First-principles data

cubic ScTi3N4 (space group Pm-3m) by vdW-DF-cx (remark: doubtful: it includes the strain energy of another functional's geometry) => energy of mixing from ScN and TiN in the Fm-3m structure 21.67 meV/atom